Calculated properties

The reaction O-H* + GeCl4 → O-GeCl3* + HCl on methylated amorphous SiO$_2$ with 2.8 Si-CH$_3$/nm² and 1.4 OH/nm² (model of SiOCH) (in-plane cell area 1.45 nm², pressure of the gas 10 Pa) was studied in transition-state theory on ωB97M-V//r2SCAN+rVV10 (remark: r2SCAN+rVV10 missed its lab check on sticking probabilities; one patch of a glass that a learned potential made; the slab may have a lower form), where its Arrhenius activation energy of the reaction from the adsorbed state (250 °C) equals 1.11 eV, its log10 of the rate constant of the reaction from the adsorbed state in s⁻¹ (250 °C) equals 0.7, its log10 of the reverse rate constant in s⁻¹ (250 °C) equals 1.7 and its log10 of the reaction probability per collision (250 °C) equals -11.2.
Within transition-state theory on HSE06-D3(BJ)//r2SCAN+rVV10, the reaction [C4H12NSi]* + Ru(tmm)(CO)3 → [C4H12NSi]Ru(tmm)(CO)2* + CO (Ru(tmm)(CO)3 = tricarbonyl(trimethylenemethane)ruthenium) at a full inhibitor layer of bis(dimethylamino)dimethylsilane (bound by SiMe2(NMe2)2 + H* → SiC4H12N* + C2H7N; 2.0 per nm²) on β-Si$_3$N$_4$(0001) with 6.0 OH/nm² and 6.0 NH/nm² (in-plane cell area 1.50 nm², pressure of the gas 10 Pa) (remark: not checked against measurements; an unconfirmed saddle; the slab has a lower form; with estimated vibrations) is found to have a Arrhenius activation energy of the reaction from the adsorbed state (250 °C) of 1.94 eV, a log10 of the rate constant of the reaction from the adsorbed state in s⁻¹ (250 °C) of -5.8, a log10 of the reverse rate constant in s⁻¹ (250 °C) of 4.9 and a log10 of the reaction probability per collision (250 °C) of -20.0.
The reaction Ru(EtCp)* + H2 → RuH(EtCp)* + H* (with that H on an atom that held the fragment) on amorphous TiO2 with 4.1 OH per nm², carrying the product of O-H* + Ru(EtCp)2 → O-Ru(EtCp)* + EtCpH (1.46 nm² cell, gas at 10 Pa) was studied in transition-state theory on HSE06-D3(BJ)//r2SCAN+rVV10 (remark: not checked against measurements; includes a rearrangement of the surface; one patch of a glass that a learned potential made; the adsorbed molecule has a nearly broken bond), where its Arrhenius activation energy of the reaction from the adsorbed state (250 °C) equals 0.57 eV, its log10 of the rate constant of the reaction from the adsorbed state in s⁻¹ (250 °C) equals 7.5 and its log10 of the forward rate per site in s⁻¹, ignoring the reverse reaction (250 °C) equals 0.4.
Within transition-state theory on optB88-vdW//r2SCAN+rVV10, the reaction pyrrole → NC4H4* + H* (by N-H scission) on bare Cu(111) (0.88 nm² cell, gas at 10 Pa) (remark: r2SCAN+rVV10 missed its lab check on sticking probabilities) is found to have a Arrhenius activation energy of the reaction from the adsorbed state (250 °C) of 1.12 eV, a log10 of the rate constant of the reaction from the adsorbed state in s⁻¹ (250 °C) of 1.8, a log10 of the reverse rate constant in s⁻¹ (250 °C) of 5.1 and a log10 of the reaction probability per collision (250 °C) of -8.3.
Within transition-state theory on HSE06-D3(BJ)//r2SCAN+rVV10, the reaction [C6H6N]* + MoCp2H2 → H* + [C6H6N]MoH(C5H5)2 (MoCp2H2 = bis(cyclopentadienyl)dihydridomolybdenum) at a full inhibitor layer of aniline (bound by aniline + OH* → C6H6N* + H2O; 4.5 per nm²), less one molecule per cell, on OH-terminated amorphous Al$_2$O$_3$ (7.2 OH nm⁻²) (in-plane cell area 1.11 nm², pressure of the gas 10 Pa) (remark: not checked against measurements; from a constrained structure, not a true saddle; one patch of a glass that a learned potential made; the slab has a lower form; with estimated vibrations) is found to have a Arrhenius activation energy of the reaction from the adsorbed state (250 °C) of 3.12 eV, a log10 of the rate constant of the reaction from the adsorbed state in s⁻¹ (250 °C) of -17.8 and a log10 of the reaction probability per collision (250 °C) of -28.6.
The reaction Mo(NMe2)4 → C8H23MoN4* + H* (by C-H scission; Mo(NMe2)4 = tetrakis(dimethylamido)molybdenum) at a full inhibitor layer of acetic acid (bound by AcOH → C2H3O2* + ½ H2; 7.4 per nm²), less one molecule per cell, on clean (110) facet of W (in-plane cell area 1.48 nm², pressure of the gas 10 Pa) was studied in transition-state theory on rev-vdW-DF2//r2SCAN+rVV10 (remark: not checked against measurements; an unconfirmed saddle; the inhibitors move aside, over an unknown barrier; with estimated vibrations), where its Arrhenius activation energy of the reaction from the adsorbed state (250 °C) equals 2.24 eV, its log10 of the rate constant of the reaction from the adsorbed state in s⁻¹ (250 °C) equals -13.0 and its log10 of the reaction probability per collision (250 °C) equals -29.1.
The reaction Hf(OtBu)4 → C16H35HfO4* + H* (by C-H scission; Hf(OtBu)4 = tetrakis(tert-butoxo)hafnium) on clean (110) facet of Mo (in-plane cell area 1.54 nm², pressure of the gas 10 Pa) was studied in transition-state theory on r2SCAN+rVV10 (remark: this method missed its lab check on sticking probabilities; with estimated vibrations), where its Arrhenius activation energy of the reaction from the adsorbed state (250 °C) equals 0.82 eV, its log10 of the prefactor of the reaction from the adsorbed state in s⁻¹ (250 °C) equals 13.6, its log10 of the rate constant of the reaction from the adsorbed state in s⁻¹ (250 °C) equals 5.7, its log10 of the reverse rate constant in s⁻¹ (250 °C) equals 0.9 and its log10 of the reaction probability per collision (250 °C) equals 0.0.
The reaction BuSH → SBu* + H* (by S-H scission, opening one of the surface's Si-Ge bonds; BuSH = butanethiol) on Si0.5Ge0.5(100)-(2×1), with one H on each dimer atom (1.22 nm² cell, gas at 10 Pa) was studied in transition-state theory on rev-vdW-DF2//r2SCAN+rVV10 (remark: this method missed its lab check on sticking probabilities; a higher saddle may lie on the way; one random arrangement of the alloy; the saddle covers only part of the step), where its Arrhenius activation energy of the reaction from the adsorbed state (250 °C) equals 1.02 eV, its log10 of the rate constant of the reaction from the adsorbed state in s⁻¹ (250 °C) equals 1.7, its log10 of the reverse rate constant in s⁻¹ (250 °C) equals -0.3 and its log10 of the forward rate per site in s⁻¹, ignoring the reverse reaction (250 °C) equals -7.9.